α-quartz SiO$_2$ (P3$_2$21, #154), Ga substituting for Si paired with H at an interstitial site, total magnetization (μB): 0 for q = 0, 1 for q = -1 by r2SCAN meta-GGA (remark: it has rearranged away from the named sites; one charge is never the lowest (negative U); this method missed its lab check) => (0/1-) charge transition level above the VBM 6.31 eV, (0/1-) charge transition level below the CBM 0.30 eV
beta-Ga2O3 (C2/m), Li on Ga's site next to interstitial H, in its lowest form at each charge by DD-r2SCAN (remark: not checked against measurements) => (0/1-) charge transition level above the VBM 2.11 eV, d(E$_T$ − E$_V$)/dp, 0/-1 level -7 meV/GPa, d(E$_C$ − E$_T$)/dp, 0/-1 level 52 meV/GPa
monoclinic InGaZnO$_4$ (P2/m, #10), W substituting for In, with an ordered cation distribution, In sublattice site surrounded by 6 O at 2.19 Å on average, net spin moment 0 μB when the charge is +3 and 1 μB when it is +2 by DD-r2SCAN => (3+/2+) charge transition level above the VBM 2.49 eV, (3+/2+) charge transition level below the CBM 1.60 eV
Y$_3$Al$_5$O$_{12}$ garnet, Si substituting for O by G0W0@r2SCAN + r2SCAN relaxation energies (remark: the host's gap may be too narrow; not converged with the cell's size; not checked against measurements) => (2+/0) charge transition level above the VBM 5.07 eV
Bi substitutional at the Cl site of freestanding single-layer BiOCl by dielectric-dependent range-separated hybrid r2SCAN (remark: such values missed their lab check) => (2+/1+) charge transition level above the VBM 2.38 eV, (2+/1+) charge transition level below the CBM 2.56 eV, ε(+2/+1) vs. vacuum -6.43 eV, (1+/0) charge transition level above the VBM 2.96 eV, (1+/0) charge transition level below the CBM 1.98 eV, ε(+1/0) vs. vacuum -5.85 eV
substrate-free 1L 2H-MoTe$_2$ containing an intralayer Cu interstitial by r2SCAN+rVV10 (remark: such values missed their lab check) => (1+/0) charge transition level above the VBM 0.41 eV, (1+/0) charge transition level below the CBM 0.76 eV, ε(+1/0) vs. vacuum -4.66 eV, (0/1-) charge transition level above the VBM 0.99 eV, (0/1-) charge transition level below the CBM 0.18 eV, ε(0/-1) vs. vacuum -4.08 eV
monoclinic HfO$_2$, Mo at an interstitial site, total magnetization (μB): 0 for q = +6, 1 for q = +5 by HSE06 hybrid DFT (remark: an unsure charge correction; the host itself traps this carrier about as well) => (6+/5+) charge transition level above the VBM 0.31 eV, (6+/5+) charge transition level below the CBM 5.41 eV
Au-for-S substitution in a freestanding 1T-phase HfS$_2$ monolayer by HSE06 hybrid DFT (remark: a shallow level, mostly set by the cell's size; depends on the cell's size; such values missed their lab check) => (1+/0) charge transition level above the VBM 1.93 eV, (1+/0) charge transition level below the CBM 0.25 eV, ε(+1/0) vs. vacuum -5.13 eV
4H-SiC, Rh at an interstitial site, total magnetization (μB): 0 for q = +3, 1 for q = +2 by HISS (remark: this method missed its lab check) => (3+/2+) charge transition level above the VBM 0.77 eV, (3+/2+) charge transition level below the CBM 2.91 eV
substrate-free 1L 2H-WSe$_2$ containing an intralayer O interstitial by r2SCAN+rVV10 (remark: such values missed their lab check) => (0/1-) charge transition level above the VBM 2.03 eV, (0/1-) charge transition level below the CBM -0.32 eV, ε(0/-1) vs. vacuum -3.32 eV
Cr on N's site in free-standing monolayer h-BN by rev-vdW-DF2 (remark: such values missed their lab check) => (2+/1+) charge transition level above the VBM -1.75 eV, ε(+2/+1) vs. vacuum -7.72 eV, (1+/0) charge transition level above the VBM 0.64 eV, ε(+1/0) vs. vacuum -5.33 eV, (0/1-) charge transition level above the VBM 3.49 eV, ε(0/-1) vs. vacuum -2.49 eV
sinoite (Si$_2$N$_2$O), F substituting for O paired with a Si monovacancy, minimum-energy configuration at every charge state by DD-r2SCAN (remark: not checked against measurements) => (1-/2-) charge transition level above the VBM 3.78 eV, d(E$_T$ − E$_V$)/dp, -1/-2 level 23 meV/GPa, d(E$_C$ − E$_T$)/dp, -1/-2 level 40 meV/GPa
free-standing 2H-phase MoS$_2$ monolayer with one S atom replaced by OH by HSE06 hybrid DFT (remark: such values missed their lab check) => (1+/0) charge transition level above the VBM 1.52 eV, (1+/0) charge transition level below the CBM 0.70 eV, ε(+1/0) vs. vacuum -4.86 eV, (0/1-) charge transition level above the VBM 2.39 eV, (0/1-) charge transition level below the CBM -0.16 eV, ε(0/-1) vs. vacuum -3.99 eV
α-Al$_2$O$_3$ (R$\bar{3}$c, #167), Bi substituting for Al by DD-RSH-CAM (remark: spin-orbit coupling matters here, and is left out; a charge may not be stable; the host's gap may be too wide) => (2+/1+) charge transition level above the VBM 3.88 eV, (2+/1+) charge transition level below the CBM 6.10 eV, (1+/0) charge transition level above the VBM 4.08 eV, (1+/0) charge transition level below the CBM 5.90 eV, (0/1-) charge transition level above the VBM 8.31 eV, (0/1-) charge transition level below the CBM 1.67 eV
anatase (TiO$_2$), Ir substituting for Ti by G0W0@r2SCAN + r2SCAN relaxation energies (remark: spin-orbit coupling matters here, and is left out; less sure for a partly filled d or f shell; an unsure finite-size correction; the carriers may be the host's own; a charge may not be stable; the host's gap is unsure; a doubtful quasiparticle; not converged with the cell's size; not checked against measurements) => (5+/4+) charge transition level above the VBM 0.03 eV
2H-AlN, H at an interstitial site paired with H at an interstitial site, minimum-energy configuration at every charge state by DD-r2SCAN (remark: the pair may not be bound; not checked against measurements) => (2+/0) charge transition level above the VBM 2.77 eV, d(E$_T$ − E$_V$)/dp, +2/0 level -13 meV/GPa, d(E$_C$ − E$_T$)/dp, +2/0 level 57 meV/GPa
bixbyite In$_2$O$_3$ (Ia$\bar{3}$, #206), Ru at an interstitial site by DD-RSH-CAM (remark: a lower state may be missing; less sure for a partly filled d or f shell; an unsure finite-size correction; the carriers may be the host's own; a charge may not be stable; the host's gap may be too wide; this method missed its lab check) => (5+/4+) charge transition level above the VBM 0.88 eV, (5+/4+) charge transition level below the CBM 2.79 eV
diamond-cubic Ge (Fd-3m), N on Ge's site next to interstitial O, in its lowest form at each charge by r2SCAN meta-GGA (remark: one charge would lose its carrier to a band) => (1+/0) charge transition level above the VBM -0.03 eV, d(E$_T$ − E$_V$)/dp, +1/0 level 37 meV/GPa, d(E$_C$ − E$_T$)/dp, +1/0 level 9 meV/GPa
substitutional N at the O site in a-InGaZnO with In:Ga:Zn = 4:1:1, 3-fold O site, pre-defect bonds to In of 2.04/2.09/2.12 Å by HSE06 hybrid DFT (remark: a learned potential made the glass; not checked against measurements, and a related check on crystals missed; one site in one model) => (1+/1-) charge transition level above the VBM 1.94 eV
orthorhombic HfZrO$_4$ (Cmmm, #65), Ta at an interstitial site by r2SCAN with HSE06 band edges (remark: a lower state may be missing; spin-orbit coupling matters here, and is left out; less sure for a partly filled d or f shell; a charge may not be stable; the host's gap may be too narrow) => (3+/2+) charge transition level above the VBM 3.98 eV, (3+/2+) charge transition level below the CBM 1.31 eV, (2+/1+) charge transition level above the VBM 4.00 eV, (2+/1+) charge transition level below the CBM 1.30 eV, (1+/0) charge transition level above the VBM 4.17 eV, (1+/0) charge transition level below the CBM 1.13 eV
cubic MgO (Fm$\bar{3}$m, #225), O monovacancy, minimum-energy configuration at every charge state by HSE06 hybrid DFT (remark: not checked against measurements) => (2+/1+) charge transition level above the VBM 2.57 eV, d(E$_T$ − E$_V$)/dp, +2/+1 level -23 meV/GPa, d(E$_C$ − E$_T$)/dp, +2/+1 level 87 meV/GPa
AlSb (F-43m), Cr on Al's site by HSE06 hybrid DFT (remark: spin-orbit coupling matters here, and is left out; less sure for a partly filled d or f shell; a charge may not be stable; this method missed its lab check) => (1+/0) charge transition level above the VBM 0.04 eV, (1+/0) charge transition level below the CBM 1.72 eV
CuAu-ordered GaAlAs$_2$ (P$\bar{4}$m2, #115), O substituting for As, ordered phase of the alloy by r2SCAN with HSE06 band edges (remark: this method missed its lab check) => (1+/1-) charge transition level above the VBM 1.08 eV, (1+/1-) charge transition level below the CBM 0.77 eV
zinc blende GeSi, Na substituting for Si by G0W0@r2SCAN + r2SCAN relaxation energies (remark: not converged with the cell's size; not checked against measurements) => (0/2-) charge transition level above the VBM 0.90 eV
W-substitutional Si in freestanding ML 2H-WS$_2$ by rev-vdW-DF2 (remark: such values missed their lab check) => (1+/0) charge transition level above the VBM -0.03 eV, (1+/0) charge transition level below the CBM 1.90 eV, ε(+1/0) vs. vacuum -5.96 eV, (0/1-) charge transition level above the VBM 0.99 eV, (0/1-) charge transition level below the CBM 0.87 eV, ε(0/-1) vs. vacuum -4.94 eV
tetragonal ZrO$_2$ (P4$_2$/nmc, #137), Ir substituting for Zr by G0W0@r2SCAN + r2SCAN relaxation energies (remark: spin-orbit coupling matters here, and is left out; less sure for a partly filled d or f shell; the host's gap may be too narrow; not converged with the cell's size; not checked against measurements) => (0/1-) charge transition level above the VBM 3.44 eV, (1-/3-) charge transition level above the VBM 3.83 eV
rutile MgF2 (P42/mnm), Hf on Mg's site by DD-RSH-CAM (remark: spin-orbit coupling matters here, and is left out; less sure for a partly filled d or f shell; the host's gap may be too wide) => (1-/2-) charge transition level above the VBM 13.59 eV, (1-/2-) charge transition level below the CBM 0.61 eV
cuprite (Cu$_2$O), As substituting for Cu by HSE06 hybrid DFT (remark: spin-orbit coupling matters here, and is left out) => (1+/0) charge transition level above the VBM 0.40 eV, (1+/0) charge transition level below the CBM 1.63 eV, (0/1-) charge transition level above the VBM 1.53 eV, (0/1-) charge transition level below the CBM 0.50 eV
Sn_i (intralayer) in free-standing monolayer 1T-SnSe$_2$ by r2SCAN+rVV10 with spin–orbit coupling (remark: a shallow level, mostly set by the cell's size; depends on the cell's size; the same atoms are lower as another defect; such values missed their lab check) => (2+/1+) charge transition level above the VBM 0.18 eV, (2+/1+) charge transition level below the CBM 0.90 eV, ε(+2/+1) vs. vacuum -6.11 eV
β-Si$_3$N$_4$, O substituting for N, 3-coordinate N site, mean N–Si bond length 1.73 Å, spin-only moments 1 μB (charge 0) and 0 μB (charge -1) by HSE06 hybrid DFT (remark: one charge is never the lowest (negative U)) => (0/1-) charge transition level above the VBM 3.74 eV, (0/1-) charge transition level below the CBM 2.03 eV
cubic Dy$_2$O$_3$ (Ia$\bar{3}$, #206), B substituting for Dy, 8a site, CN = 6 (O), d$_{avg}$ = 2.28 Å by r2SCAN with HSE06 band edges (remark: the host's gap may be too narrow; the carriers probably lie mostly on the host's atoms; 4f levels left out) => (0/1-) charge transition level above the VBM 5.08 eV, (0/1-) charge transition level below the CBM 0.37 eV
hexagonal La$_2$O$_3$ (P$\bar{3}$m1, #164), Ni at an interstitial site by HSE06 hybrid DFT (remark: a lower state may be missing; less sure for a partly filled d or f shell; r2SCAN misplaces the host's 4f levels; the host's gap may be too narrow; this method missed its lab check) => (0/2-) charge transition level above the VBM 4.90 eV, (0/2-) charge transition level below the CBM 0.38 eV